Calculated properties

| compound | space group | case | method | remark | result | experiment |
|---|---|---|---|---|---|---|
| Cr3B4 (0 1 1) surface | Immm | terminated by Cr over Cr and B | r2SCAN | - | work function 4.2 eV | Cr3B4 (Immm): work function 3.12 eV (extrapolated to 0 K from linear high-temperature dependence) |
| Ca4MgAu (1 0 0) surface | F-43m | terminated by a half-occupied layer of Ca over Ca | r2SCAN | - | work function 2.6 eV | - |
| CuCrO2 (11-20) surface | R-3m | terminated by CuCrO2 over CuCrO2 | r²SCAN+U | - | empty surface states below conduction bottom 0.78 eV; tensile surface stress averaged over directions 0.5 N/m | - |
| GaN0.938Sb0.062 | P63mc | configurationally random alloy | r2SCAN | - | mixing energy 156.6 meV/atom; interaction parameter 5.345 eV per shared site; density 6.18 g/cm³; volume above Vegard's law 0.0 % | - |
| CuBSeS | Cc | neutral S vacancy, S-rich | r2SCAN | - | unrelaxed formation energy 4.73 eV; change of net moment 0.0 μB | - |
| Sc3Zn3O (1 0 0) surface | Fd-3m | terminated by a half-occupied layer of Sc over Sc | r2SCAN | - | work function 3.2 eV | - |
| rock salt SrTe | Fm-3m | nitrogen dopant on a tellurium site (NTe) | r²SCAN+rVV10 with HSE06 band edges | further charges may be stable | unpaired electrons (charge +2) 1; unpaired electrons (charge 0) 1; unpaired electrons (charge -1) 0.00 | - |
| bavsiite (BaVSi2O7) | - | (1 0 1)-oriented surface, terminated by O over O and V | r²SCAN+U | - | filled surface states above valence top 0.21 eV; tensile surface stress averaged over directions -0.7 N/m | - |